Calculated properties

We ran PBEsol on HSE06 geometries on the Y_Al–Va_O center in alpha-aluminium oxide (charge +1, spin 1/2, about C1 symmetry, nucleus: Y with 9 O at 2.07 to 3.04 Å, part of the defect, 3.06 Å from the atom with the most spin) and found that its net spin on the atom (in its Voronoi cell) is 0.230 electrons.
When a Ga atom (bonded to 4 O; 2.72 Å from the defect) at interstitial H (charge +1; as a hydroxyl; nearest metals Ga at 2.3 Å, In at 2.6 Å, Ga at 2.7 Å, In at 2.9 Å and In at 2.9 Å) in amorphous In-Ga-O with In:Ga = 1:5 is calculated with DFT (r2SCAN) (remark: not checked against measurements; a learned potential made the glass; without the cell's charged background, about 0.2 eV higher per unit of positive charge; with the core hole its sign may differ), the initial-state Ga 1s binding-energy shift (relative to its element's mean in the defect-free film) is 0.46 eV and the initial-state Ga 1s binding-energy shift (relative to the same atom without the defect) is 0.10 eV.
When Ga_Hf defect near the interface between amorphous HfO2 and the amorphous InGaZn4O7 beneath it (0.4 Å into the amorphous HfO2 from interface 2, at a site bonded to 7 O, Fermi level at the VBM of amorphous InGaZn4O7, against α-Ga and hcp Hf) is calculated with hybrid DFT (HSE06) (remark: one site in one model; a hybrid's energy for a metal is a doubtful reference; not checked against measurements), the formation energy (charge +1) is 5.57 eV, the formation energy (charge 0) is 7.61 eV and the formation energy (charge -1) is 8.73 eV.
We ran CCSD(T)//ωB97X-D3(BJ) on the gas-phase ion-pair formation e⁻ + IrCp(PH3) → Ir(PH3)⁺ + Cp⁻ + e⁻ (remark: not checked against measurements) and found that its thermochemical threshold energy at 0 K is 8.94 eV.
When the ligand transfer F* + HCOOH → HCOO* + HF, which hands HCOO to a top Si atom (originally bonded to 3 O and 1 F) on α-cristobalite SiO2(101) with an F coverage of 4.9 nm⁻² (surface area of 1.63 nm² per cell) is calculated with r2SCAN+rVV10, the zero-point correction to the activation barrier (from the adsorbed state) is -0.05 eV, the zero-point correction to the transition-state energy (relative to the separated reactants) is -0.02 eV, the zero-point correction to the adsorption energy before reaction is 0.04 eV and the zero-point correction to the reaction energy (from the separated reactants to the separated products) is -0.08 eV.
We ran hybrid DFT (HSE06) on interstitial oxygen in amorphous indium gallium zinc oxide (In:Ga:Zn = 3:1:1) (site hosting a peroxo group at defect charge 0, one O having In neighbors at 2.23 and 2.26 Å, its partner In at 2.08 Å and Ga at 2.14 Å) (remark: a learned potential made the glass; not checked against measurements, and a related check on crystals missed; the RPA puts such levels lower in energy; one site in one model; includes a lasting rearrangement of the glass) and found that its transition level below conduction band (0/-2) is 0.44 eV.
When Ar bound to the Mo vacancy in AlMo3 in Pm-3n is calculated with DFT (r2SCAN) (remark: not checked against measurements), the log10 of the vacancies per host atom needed to trap half of the Ar (100 °C) is -90.7, the log10 of the vacancies per host atom needed to trap half of the Ar (400 °C) is -50.8 and the log10 of the vacancies per host atom needed to trap half of the Ar (800 °C) is -32.3.
We ran ωB97M-V//ωB97X-D3(BJ) on the gas-phase exchange reaction between SiH[N(CH3)2]3 and BH3 to form SiH2[N(CH3)2]2 + BH2N(CH3)2 (remark: not checked against measurements) and found that its activation enthalpy at 298 K (from separated reactants, singlet path) is -39.4 kJ/mol.
We ran DFT (r2SCAN) on B_Al in rhombohedral perovskite lanthanum aluminum oxide (remark: this charge state isn't settled) and found that its distance from the B atom to its nearest neighbour, O (charge +4) is 1.45 Å, its displacement of the B atom from the lattice site (charge +4) is 0.61 Å, its distance from the B atom to its nearest neighbour, O (charge +2) is 1.46 Å, its displacement of the B atom from the lattice site (charge +2) is 0.68 Å, its distance from the B atom to its nearest neighbour, O (charge +1) is 1.39 Å and its displacement of the B atom from the lattice site (charge +1) is 0.91 Å.
We ran hybrid DFT (HSE06) on an O vacancy near the interface of orthorhombic Hf0.5Zr0.5O2(100) on amorphous SiO2 (1.8 Å into the orthorhombic Hf0.5Zr0.5O2 from interface 1) (remark: one site in one model; shallow levels aren't counted; the defect moves or rebonds away from this site) and found that its stable charge with the Fermi level at the VBM of orthorhombic Hf0.5Zr0.5O2 is 2 e and its stable charge with the Fermi level at the CBM of orthorhombic Hf0.5Zr0.5O2 is -2 e.
We ran r2SCAN+rVV10 on a shorted capacitor of polar (Pca21) ZrO2 (001) between CoAl(110) electrodes (8 cation planes thick, CsCl-type CoAl strained to fit the film, abrupt single-domain model, polarization counted from cubic fluorite, polarized from bottom to top, with one O moved from the film's outermost layer into the electrode at the top interface, one per 80 Å², neutral cell) (remark: not checked against measurements; the electrode is strained by up to 6.5%) and found that its number of electrons that the defect gives the bottom electrode's own atoms (Bader) is 0.07, its number of electrons that the defect gives the top electrode's own atoms (Bader) is -0.77, its Bader charge of the moved O is -1.65 e and its depth of the moved O past the electrode's first metal plane is 0.88 Å.
When a Zn atom (bonded to 5 O; 3.64 Å from the defect) at interstitial H (charge +1; as a hydroxyl; nearest metals Zn at 2.5 Å, In at 2.5 Å, Ga at 2.7 Å, In at 2.7 Å and In at 2.9 Å) in amorphous 2:1:1 indium-gallium-zinc oxide is calculated with DFT (r2SCAN) (remark: not checked against measurements; a learned potential made the glass; includes a lasting rearrangement of the glass; without the cell's charged background, about 0.2 eV higher per unit of positive charge; with the core hole its sign may differ), the initial-state Zn 1s binding-energy shift (relative to its element's mean in the defect-free film) is -0.66 eV and the initial-state Zn 1s binding-energy shift (relative to the same atom without the defect) is -0.04 eV.
When the reaction AlHI* → AlI* + H* on Al/Cu-terminated θ-CuAl2(101) is calculated with optB88-vdW//rev-vdW-DF2 (remark: the same calculation in rev-vdW-DF2 missed its lab check; the saddle has no imaginary mode on a rigid slab), the activation barrier from the adsorbed reactant is 0.29 eV.
When the recoil ejection of GeBr from the surface of initially clean Ge(100)-p(2×2) (asymmetric dimers) with 1.6 Br/nm² added (surface-normal impulse toward the vacuum on all of GeBr, linked to the slab by 3 Ge–Ge bonds, its Ge located 2.18 Å below the uppermost atom, 1.28 nm² cell at 0 K) is calculated with DFT (r2SCAN), the mean length of its Ge-Ge bonds to the surface (before the kick) is 2.49 Å, the Ge-Br bond length within the group (before the kick) is 2.34 Å and the total Bader charge of the group (before the kick) is -0.09 e.
We ran binary-encounter-Bethe (BEB) theory on G0W0 levels//ωB97X-D3(BJ) on gaseous Ti(CH2tBu)Cl3 (name: trichloro(neopentyl)titanium) (remark: not checked against measurements) and found that its peak total electron-impact ionization cross section is 28.0 Å² and its electron energy at the peak of the ionization cross section is 72 eV.
When the reaction Si-O + HBr → Si-Br + H-O of one molecule with one Si-O bond in Si36F8O68 model of FSG (SiOF) containing 7 atom % F (representative scissile bond of 1.62 Å, attacked Si center 4-fold coordinated by O, departing O 2-fold by Si with a bond angle of 142°) is calculated with transition-state theory on r2SCAN+rVV10 (remark: not checked against measurements; the glass is a bond-switching model; the highest of 2 saddles; no tunnelling or back reaction), the log10 of the prefactor in s⁻¹ (including the zero-point term, 900 °C) is 11.6.
We ran optB86b-vdW on r2SCAN geometries on V on Hf's site in Hf in P63/mmc (remark: not checked against measurements) and found that its solution energy (against bulk V) is 1.03 eV.
When the gas-phase dissociative ionization e⁻ + AsH2(NiPr2) → AsH2 + NiPr2⁺ (rearranged) + 2 e⁻ is calculated with r2SCAN-D4//ωB97X-D3(BJ) (remark: not checked against measurements), the thermochemical threshold energy at 0 K is 6.64 eV.
When the gas-phase ligand exchange Ta((CH3)3CN)(N(CH3)2)3 + AlH(CH3)2 → TaH((CH3)3CN)(N(CH3)2)2 + Al(N(CH3)2)(CH3)2 is calculated with ωB97X-D3(BJ), the Ta-H distance (new bond in the first product) is 1.82 Å, the Ta-H Mayer bond order (new bond in the first product) is 0.98, the Hirshfeld charge on the Ta in the first product is 0.59 e, the Al-N distance (new bond in the second product) is 1.78 Å, the Al-N Mayer bond order (new bond in the second product) is 1.14 and the Hirshfeld charge on the Al in the second product is 0.57 e.
When one impact of a neutral 25 eV N atom on rearranged form of bare β-Si3N4(0001) (incident along the normal, aimed at a point 0.1 Å from the highest Si atom, on a line that passes 0.10 Å from Si 0.6 Å below the top and 1.66 Å from N at the top, slab at 0 K, depths below the host's highest atom, negative above it) is calculated with r2SCAN molecular dynamics (remark: one trajectory, not a mean), the depth of the projectile (at 0.5 fs) is -2.86 Å, the depth of the projectile (at 3.9 fs) is -2.23 Å, the depth of the projectile (at 7.3 fs) is -1.60 Å, the depth of the projectile (at 10.7 fs) is -0.97 Å, the depth of the projectile (at 14.2 fs) is -0.45 Å and the depth of the projectile (at 17.6 fs) is -0.50 Å.
When the aqueous conversion of [Cu(C4H4O4)(H2O)]⁻ (distorted T-shaped, singlet, ligand bound by 2 carboxyl O) to [Cu(C4H5O4)(OH)]⁻ (linear, singlet, ligand bound by 1 carboxyl O, protonated at carboxyl O) (balanced by liquid water; ligand, in any protonation state: succinate) is calculated with LC-ωPBE-D3(BJ)/SMD//B3LYP-D4 with no outer waters (remark: not checked against measurements), the standard Gibbs energy change at 25 °C is 2.0 kJ/mol.
When near-interface V_Ga, fully strained (pseudomorphic) Al0.25Ga0.75N on GaN(0001) (depth 4.2 Å in Al0.25Ga0.75N from interface 1, GaN Ga-face (0001) contacting Al0.25Ga0.75N, bonded to 4 N) is calculated with DFT (r2SCAN) (remark: one site in one model; one charge is only metastable; the defect moves or rebonds away from this site; not converged with the cell's size; the same calculation in HSE06 missed its lab check), the transition level above valence band of GaN (+4/+3) is -0.43 eV.
When the aqueous equilibrium [Ba(H2O)9]²⁺ + C6H4O2²⁻ ⇌ [Ba(C6H4O2)(H2O)6] + 3 H2O (ligand, in any protonation state: catecholate) is calculated with r2SCAN-D4/SMD//B3LYP-D4 with no outer waters (remark: the same calculation in ωB97M-V/SMD missed its lab check; the method's mean absolute error on like measurements is 10.1 log units), the log10 of the binding constant at 25 °C is 12.3.
When an H atom (neighbours Ga at 1.58 Å (which has 4 O); nearest O at 2.57 and 2.62 Å; H at 2.26 Å) at an O vacancy holding two H (charge 0; as two H on metals; the missing O was bonded to 3 Ga; nearest metals Ga at 1.8 Å, Ga at 1.9 Å, Ga at 2.0 Å, Ga at 2.8 Å and Ga at 3.2 Å) in Ga2O3 in the amorphous phase is calculated with HSE06 on r2SCAN geometries (remark: such values missed their lab check, which had only other elements; a learned potential made the glass), the quadrupole coupling C_Q of ²H is 0.073 MHz and the field-gradient asymmetry η is 0.05.